Simulation summary

the reaction MoF6* → MoF5* + F* on Mo(321) precovered with 5.4 Si per nm², 1.11 nm² cell
functional: rev-vdW-DF2
remark: further bonds break past the saddle
Mo-F distance in the transition state (breaking bond): 2.58 Å
magnitude of the transition state's imaginary frequency (rigid slab): 78 cm-1
net Bader charge on the adsorbate in the transition state: -1.66 e
zero-point correction to the forward barrier: 0.00 eV